LDA predicts that the (11-20) surface of GaAlN2 (space group P3m1) (6.3 Å film) has an ionization potential of 6.06 eV.
r²SCAN+rVV10 gives hexagonal ZrWN$_{2}$ (11-20) (space group P-6m2) (5.5 Å thick film) an E$_{vac}$ − E$_{F}$ of 3.16 eV.
PBE gives Ga5P3As2 (space group R3m) (remark: without LO-TO splitting) a highest-frequency Γ mode without LO–TO splitting of 362 cm-1.
PBE gives monoclinic TiMo$_{2}$ (010) (space group P2$_{1}$/m) (6.6 Å thick film) a DOS within ~0.2 eV of E$_{F}$ of 1.092 states/eV per atom.
r2SCAN gives a neutral Zn vacancy (next to 4 S) in Mg3Zn3S5Se (space group P3m1) (36-atom cell, from the pure elements) a defect formation enthalpy ΔH$_{f}$ of 4.66 eV.
PBE gives rhombohedral In$_{2}$CS (space group R3m) a volume of 21.6 Å^3/atom.
LDA gives FeB-type titanium monosilicide (010) (9.1 Å thick film) a density of states at the Fermi level of 0.465 states/eV per atom.
PBE+D3(BJ) predicts that rhombohedral As$_{3}$P (space group R-3m) has a formation energy from the elements of 0.03 eV atom⁻¹.
PBE predicts that $\mathrm{In_{Sn}}$ in orthorhombic Rh$_{2}$Sn (space group Pnma) (25% In doping) has a DOS within ~0.4 eV of E$_{F}$ of 0.737 states/eV per atom.
PBE predicts that orthorhombic W$_{3}$GeSi$_{5}$ (010) (space group Fmm2) (13.8 Å thick film) has a surface energy σ of 2.31 J/m2.
LAK gives the (11-20) surface of InGaAs2 (space group P3m1) (8.3 Å film) (remark: doubtful: it includes the strain energy of another functional's geometry) a surface energy σ of 0.49 J/m2.
PBEsol predicts that CsNiCl3-type cesium cadmium tribromide has an a of 7.619 Å and a c of 6.703 Å. As measured, it has a = 7.681, c = 6.726 Å (hexagonal).